Simulation summary

scandium copper oxide (Sc3CuO) in Cmcm, orthorhombic
functional: MACE-MPA-0 (machine-learned potential)
formation enthalpy: -1.37 eV per atom